Computed values

Sc2ZrZn, (110)-cut slab, about 9 Å thick (on the ordered crystal's own axes)
functional: HSE06
work function: 3.4 eV

TiZn (P4/mmm, No. 123), (101) surface, 13.5 Å film
functional: r2SCAN
mean distance to the closest neighbouring atom: 2.731 angstrom
film thickness (nucleus to nucleus): 11.31 angstrom
minimum interatomic distance: 2.724 angstrom

Mg3HgS4 (Cmmm, No. 65), S_Hg (q = 0), 32-atom cell, from the pure elements
functional: HSE06
remark: doubtful: it includes the strain energy of another functional's geometry
energy of formation: 1.9 eV

SnZnTe2, V_Sn (q = 0) in a sheet, 36-atom cell
functional: r2SCAN
remark: doubtful
work function: 5.9 eV

Ga5N2As2Sb (R3m, No. 160), (11-20) surface, 5.6 Å film
functional: r2SCAN+D3(BJ)
CBM depth below vacuum: 4.4 eV

Pd2Te3 (P-3m1), neutral Te interstitial, 30-atom cell, Te-rich
functional: vdW-DF-C09
remark: doubtful: it includes the strain energy of another functional's geometry
energy of formation: 1.3 eV

LaRhSn2 (Cmcm), (100) surface, 9.0 Å film
functional: PBEsol
work function: 3.8 eV

TiWNi2Si2 (P2_1/m, No. 11), (010) surface, 7.2 Å film
functional: HSE06
electronic DOS in a window of about ±0.2 eV centered on the Fermi energy: 0.505 states/eV per atom

Ta2Nb5, (0001)-cut slab, about 13 Å thick ({111} on the underlying cubic axes), with V for the outermost Ta
functional: r2SCAN
calculated bandgap energy: 0.0 eV

SrCaSn (P31m, No. 157), V_Sn (q = 0) (next to 6 Ca and 3 Sr), 27-atom cell
functional: MS2
remark: doubtful: the moment doesn't fit the electron count, so bands are partly filled on this k-mesh
calculated HOMO-LUMO gap: 0.000 eV

KHgS (C2/m, No. 12), (001) surface, 21.3 Å film
functional: PBE0@PBE
valence band maximum below the vacuum level: 3.8 eV

TiVO4 (Pmma, No. 51)
functional: r2SCAN
formation enthalpy: -2.9 eV/atom

double perovskite La2ZnIrO6, (010) surface, 8.6 Å film
functional: HSE12s
remark: doubtful: this k-mesh is coarse for a metal
valence band maximum below the vacuum level: 5.6 eV

Zr2MoGe6 (C222, No. 21)
functional: TM
electronic DOS in a window of about ±0.4 eV centered on the Fermi energy: 0.322 states/eV per atom

HfNbCrN3 (C2/m)
functional: PBEsol
remark: not the ground state
incompressibility: 277 GPa

Mn3Al8CdSi (Cm, No. 8), far pair
functional: r2SCAN
remark: doubtful: the moment doesn't fit the electron count, so bands are partly filled on this k-mesh
total spin magnetic moment of the cell: 10.64 Bohr magnetons
maximum local spin moment: 2.180 Bohr magnetons